Calculated properties

When Zr2NbIn (P4/mmm) is calculated with PBEsol, the θD from elastic constants is 293.3 K. When SnSeO5 (C2/c) is calculated with MACE-MPA-0 (machine-learned potential), the θD from elastic constants is 327.0 K. When Zn3BiI3 (Pm) is calculated with SevenNet-0 (machine-learned potential), the θD from elastic constants is 112.5 K. We ran r2SCAN on Sr3As2 (P-3m1) (remark: doubtful: it relaxed to a cell whose proportions differ from the given one's by over 8%) and found that its θD from elastic constants is 176.0 K. We ran r2SCAN on In3BP4 (Pmm2) and found that its θD from elastic constants is 349.9 K. When V2Fe3Pt3 (C222) is calculated with MACE-MPA-0 (machine-learned potential), the θD from elastic constants is 384.0 K. We ran PBEsol on BaAg2InSn (Imm2) and found that its θD from elastic constants is 177.5 K. When Pd2Bi (Cmc21) is calculated with PBEsol, the θD from elastic constants is 198.0 K.